Calculated properties

Q: What does hybrid DFT (HSE06) give for a Cr interstitial in monoclinic Ga2O3 (with the pure elements as reservoirs) (remark: a lower state may be missing; a hybrid suits this metal reservoir poorly; not checked against measurements)?
A: The formation energy at the VBM for charge state 0 is 4.16 eV.

Task: estimate the DFT-PBEsol result for tetragonal (P42/nmc) Hf0.5Zr0.5O2 with Al on 18.8% of the cation sites and compensating vacancies on 4.69% of the O sites (stress-free, one quasi-random Hf13Zr13Al6O61 cell) (remark: not checked against measurements; the tetragonal cell is distorted, and is tetragonal only on average).
Answer: calculated electronic band gap (counting any defect levels) 3.77 eV

Task: estimate the PBEsol on r2SCAN+rVV10 geometries result for a freestanding (011)-oriented Hf0.5Zr0.5O2 thin film 8 cation layers thick, cut from the ferroelectric orthorhombic Pca2_1 phase (polar axis c, Hf and Zr in alternate planes, with 5 H2O taken up on each face per 37 Å² cell) (remark: the same calculation in r2SCAN+rVV10 missed its lab check; includes the effect of the field from its faces' net charge; rough, as the bare film leaves this phase).
Answer: total-energy change on adsorption per H2O added to the pristine slab (negative if stabilizing) -0.949 eV

Task: estimate the LDA on r2SCAN+rVV10 geometries result for a c-ZrO2 (111) slab in vacuum (Fm-3m, 5 cation layers) (at +1.5% biaxial strain, bare, held to its symmetry) (remark: not checked against measurements; keeps its phase only while its symmetry is held).
Answer: surface energy σ (mean of both faces, relative to the equally strained crystal) 1.39 J m-2, energy relative to the unstrained bulk monoclinic (P21/c) phase 526.0 meV per cation and unsigned vacuum potential jump ΔV_vac between opposite faces 0.00 eV